otherwise H-covered Si(001)-2×1 with its in-plane lattice constant strained by +1.5%, reaction Cl* + H* → HCl(g) (recombinative desorption) at the two atoms of one dimer (Si-Cl and Si-H), 2.44 nm² cell
functional: r2SCAN+rVV10
remark: this method missed its lab check on barriers; a bare dimer is flat rather than buckled in some state; no saddle was found; on this stretched face a flat dimer may be lower
activation energy E<sub>a</sub>: 3.06 eV

α-quartz SiO2(0001) with 9.7 geminal silanols per nm², etch step (*O)2Si(OH)2 + HBr(g) → (*O)2SiBr(OH) + H2O(g) (HBr replacing OH), 1.44 nm² cell
functional: r2SCAN+rVV10
remark: this method missed its lab check on barriers
intrinsic activation energy (relative to the adsorbed reactant): 0.98 eV
TS energy relative to separated reactants: 0.70 eV
reverse reaction barrier with the products still adsorbed: 0.42 eV
overall barrier height with desorption, max(E<sub>j</sub> − E<sub>i</sub>) for state j after state i: 0.98 eV

otherwise H-passivated Si(001)-2×1 surface with rebonded SB steps, reaction AsH3(g) → AsH2* + H* (dissociative adsorption; AsH2 goes to the Si atom and H to the Ge atom) at two neighbouring rebonded atoms at a step's foot (bare Si and bare Ge), 4.73 nm² cell
functional: HSE06-D3(BJ)//r2SCAN+rVV10
remark: r2SCAN+rVV10 missed its lab check on barriers
activation barrier from the adsorbed state: 0.07 eV
transition state energy with respect to the isolated reactants: -1.01 eV
reverse activation barrier E<sub>a</sub>(rev): 1.54 eV

aminated monoclinic HfO<sub>2</sub>(001) with 3.8 × 10¹⁴ cm⁻² bridging NH<sub>2</sub> and 3.8 × 10¹⁴ cm⁻² bridging OH, reaction NH2* + aniline → NHPh* + NH3, 1.06 nm² cell
functional: optB88-vdW//r2SCAN+rVV10
remark: r2SCAN+rVV10 missed its lab check on barriers; the slab has a lower form
E<sub>a</sub> from the adsorbed state: 0.89 eV
TS energy relative to separated reactants: -0.10 eV